First-principles data

InGa2Al3P6 in P-4m2, #115, pressure: 0.5 GPa
functional: GFN1-xTB (tight binding)
atomic volume: 22 Å^3/atom

Na2NiZnO4 in P2/m, +2.4% uniaxial strain along [100]
functional: SOGGA
atomic volume: 10 Å^3/atom